Calculated properties

| Crystal | Case | Functional | Remark | Result | experimental value |
|---|---|---|---|---|---|
| Al(001) in contact with BN(0001) (layered boron nitride type) | - | r2SCAN+rVV10 with HSE06 band edges | - | n-type barrier height 3.25 eV | - |
| 1L-MoSe$_{2}$ channel with a Ti$_{0.6}$Si$_{0.4}$O$_{2}$ dielectric | - | dielectric-dependent PBE0 | a learned potential made the glass; this method failed its lab check | calculated E$_{g}$ of the dielectric 6.119 eV | - |
| film of P4/mbm Ta$_{3}$B$_{2}$(110) on Pnma YScO$_{3}$(100) | - | r2SCAN+rVV10 | - | shortest nearest-neighbour distance across the interface 2.09 Å; interfacial dipole 2.08 eV | - |
| 4H-SiC channel with a Mg$_{0.6}$Si$_{0.4}$O$_{1.2}$N$_{0.13}$ dielectric | - | r2SCAN with hybrid band edges | a learned potential made the glass | hole barrier height 1.77 eV | - |
| RuAl on AlN(000-1) | - | r²SCAN | - | γ$_{int}$ 2.79 J m-2 | - |
| crystalline NbZr on amorphous ZrO2 with 7 O/nm² between them | - | r²SCAN | a learned potential made the glass; this method failed its lab check | effective metal work function 3.699 eV | - |
| P-4m2 Si3Ge(112) [diamond structure (110)] on R-3m KLaO2(10-14) | - | r2SCAN+rVV10 | - | work of separation per unit area 0.90 J m-2; shortest nearest-neighbour distance across the interface 1.66 Å; interfacial dipole 3.04 eV | - |
| film of R$\bar{3}$m Al$_{4}$C$_{3}$(0001) on P$\bar{3}$m1 Ge$_{2}$Sb$_{2}$Te$_{5}$(0001) | - | r2SCAN+rVV10 | - | work of separation per unit area 0.39 J m-2; shortest nearest-neighbour distance across the interface 3.20 Å; interfacial dipole -0.70 eV | - |
| PbZrO$_{3}$/La$_{0.5}$Bi$_{0.5}$InO$_{3}$ heterojunction (substrate: BaHf$_{0.5}$Sn$_{0.5}$O$_{3}$(001)) | - | a dielectric-dependent hybrid + SOC | this method failed a lab check: barrier for electrons | conduction band offset (La$_{0.5}$Bi$_{0.5}$InO$_{3}$ relative to PbZrO$_{3}$) 0.464 eV | - |
| film of Fm$\bar{3}$m BaF$_{2}$(111) on Fm$\bar{3}$m Ir(110) | - | r2SCAN+rVV10 | this method missed its lab check | film material's bulk k-value (static, out-of-plane) 7.33; bulk ε$_{∞}$ of the film material along the surface normal 2.30 | - |
| β-Ga$_{2}$O$_{3}$(100)/Pt interface | - | r2SCAN with HSE06 band edges | this method failed its lab check | n-type barrier height 1.11 eV; p-type barrier height 3.07 eV | Pt on Ga2O3 (β): Schottky barrier for electrons 1.58 eV (single crystal, (010) face, 300 K, internal photoemission) |
| film of P6/mmm SrAg$_{5}$(0001) on Pbcm CaNb$_{2}$O$_{4}$(010) | - | r2SCAN+rVV10 | - | shortest nearest-neighbour distance across the interface 2.95 Å; interfacial dipole 1.69 eV | - |
| F$\bar{4}$3m GaP(110) on a C2/m AlNbO$_{4}$(20$\bar{1}$) substrate | - | r2SCAN+rVV10 with HSE06 band edges | - | valence band offset (GaP relative to AlNbO$_{4}$) 2.11 eV; conduction band offset (GaP relative to AlNbO$_{4}$) -0.79 eV | - |
| Si(110)/TaSi$_{2}$ interface, with S segregation | - | r2SCAN with HSE06 band edges | this method failed its lab check | n-type barrier height 0.23 eV; p-type barrier height 0.89 eV | - |
| film of Pm$\bar{3}$m ZrRu(110) on Imm2 SrSi$_{6}$N$_{8}$(100) | - | r2SCAN+rVV10 | this method failed a lab check: work of separation | work of separation per unit area 3.07 J m-2 | - |
| K(110) in contact with fluorite-type SrF$_{2}$(111) | - | r2SCAN+rVV10 | this method failed a lab check: a work of adhesion's change between two substrates | interface separation energy 0.20 J m-2; adhesion energy W$_{ad}$ (capped at twice the metal's surface energy) 0.20 J m-2; equilibrium contact angle 59 degrees | - |
| Cmcm ZrSi(010) on an I4/mmm Na$_{3}$PaF$_{8}$(001) substrate | - | r2SCAN+rVV10 with HSE06 band edges | this method failed a lab check: a barrier's change between two metals on one substrate | n-type barrier height 2.57 eV; p-type barrier height 3.74 eV | - |
| CdTe(001)/ScNi$_{2}$ interface | - | r²SCAN | - | γ$_{int}$ 0.34 J m-2 | - |
| Im$\bar{3}$m Nb(111) on a P4/nmm LaOF(101) substrate | - | r2SCAN+rVV10 with HSE06 band edges | this method failed a lab check: a barrier's change between two metals on one substrate | n-type barrier height 2.13 eV; p-type barrier height 4.26 eV | - |
| Ni(111) in contact with β-NaFeO2-type LiGaO$_{2}$(010) | - | r2SCAN+rVV10 with HSE06 band edges | - | n-type barrier height 1.69 eV | - |
| R3m MoS$_{2}$(0001) on a P4$_{2}$/nmc ZrO$_{2}$(101) substrate | - | r2SCAN+rVV10 with HSE06 band edges | - | valence band offset (MoS$_{2}$ relative to ZrO$_{2}$) 2.64 eV; conduction band offset (MoS$_{2}$ relative to ZrO$_{2}$) -1.64 eV | - |
| β-Al0.5In0.25Ga1.25O3/β-(Al0.125Ga0.875)2O3 heterojunction (substrate: β-(Al0.125Ga0.875)2O3($\bar{2}$01)) | - | a dielectric-dependent hybrid + SOC | this method failed a lab check: barrier for holes | valence band offset (β-Al0.5In0.25Ga1.25O3 relative to β-(Al0.125Ga0.875)2O3) 0.159 eV | - |
| Ag(111) in contact with wurtzite-type GaN(11$\bar{2}$0) | - | r2SCAN+rVV10 with HSE06 band edges | - | n-type barrier height 1.27 eV | Ag on GaN: Schottky barrier for electrons 0.95 eV ((01-10) face, UHV-cleaved surface, secondary electron threshold) |
| I4mm Pb2ZrTiO6(110) [perovskite (100)] on Fm-3m MgO(100) | - | r2SCAN+rVV10 | - | work of separation per unit area 2.17 J m-2; shortest nearest-neighbour distance across the interface 2.08 Å; interfacial dipole 0.29 eV | - |
| film of R$\bar{3}$ MgPSe$_{3}$(0001) on P4$_{2}$/mnm GeO$_{2}$(110) | - | r2SCAN+rVV10 | - | work of separation per unit area 0.29 J m-2; shortest nearest-neighbour distance across the interface 3.06 Å; interfacial dipole -0.05 eV | - |
| PbTiO$_{3}$/AgNbO$_{3}$ heterojunction (substrate: AgNbO$_{3}$(001)) | - | a dielectric-dependent hybrid + SOC | - | valence band offset (PbTiO$_{3}$ relative to AgNbO$_{3}$) 0.256 eV; calculated energy gap of PbTiO$_{3}$ 2.460 eV; calculated energy gap of AgNbO$_{3}$ 2.263 eV | - |
| B_Ge or B_Si at the SiO$_{2}$/Si$_{0.5}$Ge$_{0.5}$(001) interface | 1.62·10¹⁴ at./cm² | r²SCAN | energies inside the insulator are largely the cost of charging the slab; an idealized interface; this method failed its lab check | energy on the Si site in the first atomic layer of Si$_{0.5}$Ge$_{0.5}$ relative to the main interface site 0.58 eV; energy for Si-site substitution in the SiO$_{2}$ interior with respect to the main interfacial site 3.08 eV; energy for O-site substitution in the SiO$_{2}$ interior with respect to the main interfacial site 2.43 eV | - |
| 4H-SiC channel with a B$_{0.7}$Hf$_{0.3}$O$_{1.65}$ dielectric | - | r2SCAN with hybrid band edges | a learned potential made the glass; this method failed a lab check: barrier for electrons | electron barrier height 2.555 eV | - |
| film of C2/m CuAl(001) on I$\bar{4}$3m Li$_{3}$NbO$_{4}$(100) | - | r2SCAN+rVV10 | this method failed a lab check: work of separation | work of separation per unit area 0.96 J m-2 | - |
| Si(001)/BaSi$_{6}$ interface, with Sb segregation | - | r²SCAN | - | γ$_{int}$ 0.09 J m-2 | - |
| Zn0.5625Cd0.4375S/Hg0.5Zn0.5S on GaAs(001) | - | HSE06 + SOC | - | conduction band offset (Hg$_{0.5}$Zn$_{0.5}$S relative to Zn$_{0.5625}$Cd$_{0.4375}$S) -0.760 eV; valence band offset (Zn$_{0.5625}$Cd$_{0.4375}$S relative to Hg$_{0.5}$Zn$_{0.5}$S) -0.259 eV; calculated energy gap of Zn$_{0.5625}$Cd$_{0.4375}$S 2.596 eV; calculated energy gap of Hg$_{0.5}$Zn$_{0.5}$S 1.577 eV | - |
| P21/m Nb2Se3(10-1) on I23 Bi12SiO20(100) | - | r2SCAN+rVV10 | this method failed a lab check: work of separation | work of separation per unit area 0.61 J m-2 | - |